[LDA] RbBrF [I4/mmm, #139], on the lattice of RbClF: directionally averaged hole effective mass (harmonic mean) = 1.692 m_e
[r²SCAN] NiPt₃O₈ [P3̄m1, #164]: directionally averaged hole effective mass (harmonic mean) = 2.332 m_e
[r²SCAN] Ca₄H₆BrCl [C2/m, #12], -3% uniaxial strain along [010]: directionally averaged hole effective mass (harmonic mean) = 0.277 m_e, elastic strain energy = 3.196 meV/atom, stress along the uniaxial loading direction (positive for tension) = -2.254 GPa
[mBEEF] PbHg₂SSe₂ [Cmc2₁, #36] (remark: doubtful): directionally averaged hole effective mass (harmonic mean) = 0.944 m_e
[GLLB-SC] GeH₃BCl₅NSi [P2₁/m, #11], at 3 GPa: directionally averaged hole effective mass (harmonic mean) = 2.449 m_e
[r²SCAN] Ag6SbPSe6 [R3]: directionally averaged hole effective mass (harmonic mean) = 0.569 m_e
[MGGAC] M'-type YTaO₄: directionally averaged hole effective mass (harmonic mean) = 1.990 m_e
[GGA-PBEsol] ZnMg4SeTe4 [Imm2]: directionally averaged hole effective mass (harmonic mean) = 0.409 m_e
[HSE06] YBr₃ [Pmmn, #59] (remark: doubtful): directionally averaged hole effective mass (harmonic mean) = 2.580 m_e
[GFN1-xTB (tight binding)] 3C-SiC [F-43m], +2% biaxial strain in the (111) plane: directionally averaged hole effective mass (harmonic mean) = 0.762 m_e, elastic strain energy = 13.37 meV/atom, average of the two in-plane principal stresses (tension taken as positive) = 9.195 GPa [measured: unstrained SiC (3C, F-43m): hole mass 0.45 m_e]
[r²SCAN+D3(BJ)] InSbS₃ [P3m1, #156]: directionally averaged hole effective mass (harmonic mean) = 0.773 m_e
[r²SCAN] Ba₂SrZr₂SnO₉ [P3̄m1, #164] (remark: doubtful): directionally averaged hole effective mass (harmonic mean) = 1.230 m_e
[GGA-PBEsol] LiAg₂PSe₄ [I4̄, #82]: directionally averaged hole effective mass (harmonic mean) = 0.859 m_e
[r²SCAN] Ba₄Al₆O₁₂S [I4̄3m, #217] (remark: doubtful): directionally averaged hole effective mass (harmonic mean) = 5.766 m_e
[MS2] HfZrTi2O8 [Pm]: directionally averaged hole effective mass (harmonic mean) = 1.895 m_e
[rVV10] SrCaSCl₂ [P2/m, #10]: directionally averaged hole effective mass (harmonic mean) = 1.074 m_e
[SOGGA11] NaAg₃HfS₄ [P4̄3m, #215]: directionally averaged hole effective mass (harmonic mean) = 0.985 m_e, G_H = 14.44 GPa, modulus of elasticity (Hill average) = 36.50 GPa, second-order elastic constant C11 = 51.80 GPa, second-order elastic constant C12 = 12.78 GPa
[rVV10] Kr [Fm3̄m, #225], +1% biaxial strain in the (111) plane (remark: doubtful): directionally averaged hole effective mass (harmonic mean) = 1.716 m_e
[r²SCAN+D3(BJ)] C2As2O6S2 [C2/c], at 6 GPa: directionally averaged hole effective mass (harmonic mean) = 0.817 m_e
[TASK] B₅PAs₃Sb [R3m, #160]: directionally averaged hole effective mass (harmonic mean) = 0.244 m_e
[r²SCAN+rVV10] SnPt3S8 [C2/m], -2.4% biaxial strain in the (100) plane (remark: doubtful): directionally averaged hole effective mass (harmonic mean) = 1.007 m_e
[r²SCAN+rVV10] C₅H₄N₂O₃S₂ [P1̄, #2], at 2 GPa: directionally averaged hole effective mass (harmonic mean) = 1.557 m_e
[WC] MgCl₂, nanosheet, +0.5% biaxial strain in its plane: directionally averaged hole effective mass (harmonic mean) = 0.982 m_e, elastic strain energy = 0.296 meV/atom, mean normal membrane stress (tension positive) = 0.242 N/m
[rev-vdW-DF2] Ge₃Cl₄Br₂ [P3̄m1, #164], on the lattice of Sn3Cl4Br2: directionally averaged hole effective mass (harmonic mean) = 1.877 m_e